Simulation summary

When B substituting for C (next to 6 Ti) in Ti3NbAl2C2 in P3m1 (1 in 8) is calculated with PBE (remark: doubtful: the average over energy may be far from the value at the Fermi level itself, and can even change the other way), the D(E) averaged from about 0.4 eV below to about 0.4 eV above EF is 0.412 states/eV per atom.
We ran PBE on monoclinic CdSnO3 in C2/m, no. 12 and found that its mean atomic volume is 14.1 A^3/atom.
When tetragonal PbSrSn2O6 in P4/mmm, no. 123 is calculated with PBE, the computed energy band gap is 1.01 eV.
When Janus PtSSe in P3m1, no. 156 is calculated with LDA, the ΔHf is -0.48 eV atom⁻¹.